Simulation summary

DFT (r2SCAN) predicts that V2Rh5Pt in Amm2 has a ratio of absorption cross-section to particle volume for a small sphere suspended in water at wavelengths of 400 to 700 nm of 5.5 μm²/μm³ and a ratio of absorption cross-section to particle volume for a small sphere suspended in water at wavelengths of 700 to 1350 nm of 2.0 μm²/μm³.
DFT (r2SCAN) gives trigonal Al2Ti3Hf in P-3m1 a ratio of absorption cross-section to particle volume for a small sphere suspended in water at wavelengths of 400 to 700 nm of 13 μm²/μm³ and a ratio of absorption cross-section to particle volume for a small sphere suspended in water at wavelengths of 700 to 1350 nm of 4.5 μm²/μm³.
DFT (r2SCAN) predicts that SrCuGa2Si in Imm2 has a ratio of absorption cross-section to particle volume for a small sphere suspended in water at wavelengths of 400 to 700 nm of 11 μm²/μm³ and a ratio of absorption cross-section to particle volume for a small sphere suspended in water at wavelengths of 700 to 1350 nm of 7.2 μm²/μm³.
DFT (r2SCAN) gives HoRu3B2 in P6/mmm a ratio of absorption cross-section to particle volume for a small sphere suspended in water at wavelengths of 400 to 700 nm of 17 μm²/μm³ and a ratio of absorption cross-section to particle volume for a small sphere suspended in water at wavelengths of 700 to 1350 nm of 4.4 μm²/μm³.
DFT (r2SCAN) gives tetragonal CuIr9Nb2 in P4/mmm a ratio of absorption cross-section to particle volume for a small sphere suspended in water at wavelengths of 400 to 700 nm of 7.4 μm²/μm³ and a ratio of absorption cross-section to particle volume for a small sphere suspended in water at wavelengths of 700 to 1350 nm of 3.3 μm²/μm³.
DFT (r2SCAN) predicts that CaHfZn17 in R3m has a ratio of absorption cross-section to particle volume for a small sphere suspended in water at wavelengths of 400 to 700 nm of 9.1 μm²/μm³ and a ratio of absorption cross-section to particle volume for a small sphere suspended in water at wavelengths of 700 to 1350 nm of 3.9 μm²/μm³.
DFT (r2SCAN) gives CaMgPtIn in Cmc21 a ratio of absorption cross-section to particle volume for a small sphere suspended in water at wavelengths of 400 to 700 nm of 22 μm²/μm³ and a ratio of absorption cross-section to particle volume for a small sphere suspended in water at wavelengths of 700 to 1350 nm of 5.4 μm²/μm³.
DFT (r2SCAN) gives monoclinic Al3ZnMg in P21/m a ratio of absorption cross-section to particle volume for a small sphere suspended in water at wavelengths of 400 to 700 nm of 4.4 μm²/μm³ and a ratio of absorption cross-section to particle volume for a small sphere suspended in water at wavelengths of 700 to 1350 nm of 1.4 μm²/μm³.
DFT (r2SCAN) predicts that tetragonal PtCoLa2N in P4/mmm has a ratio of absorption cross-section to particle volume for a small sphere suspended in water at wavelengths of 400 to 700 nm of 20 μm²/μm³ and a ratio of absorption cross-section to particle volume for a small sphere suspended in water at wavelengths of 700 to 1350 nm of 6.5 μm²/μm³.
DFT (r2SCAN) predicts that orthorhombic Zn4YSr2Si4 in Immm has a ratio of absorption cross-section to particle volume for a small sphere suspended in water at wavelengths of 400 to 700 nm of 11 μm²/μm³ and a ratio of absorption cross-section to particle volume for a small sphere suspended in water at wavelengths of 700 to 1350 nm of 7.7 μm²/μm³.
DFT (r2SCAN) predicts that CaPt2Au10 in Fmmm has a ratio of absorption cross-section to particle volume for a small sphere suspended in water at wavelengths of 400 to 700 nm of 20 μm²/μm³ and a ratio of absorption cross-section to particle volume for a small sphere suspended in water at wavelengths of 700 to 1350 nm of 4.9 μm²/μm³.
DFT (r2SCAN) predicts that tetragonal HfMgY2 in P4/mmm has a ratio of absorption cross-section to particle volume for a small sphere suspended in water at wavelengths of 400 to 700 nm of 20 μm²/μm³ and a ratio of absorption cross-section to particle volume for a small sphere suspended in water at wavelengths of 700 to 1350 nm of 5.8 μm²/μm³.